Calculated properties

| Crystal | Symmetry | Theory | Cell volume per atom [Å³/atom] |
|---|---|---|---|
| Sc6Nb3C8 | P-31m, trigonal | LDA | 12 |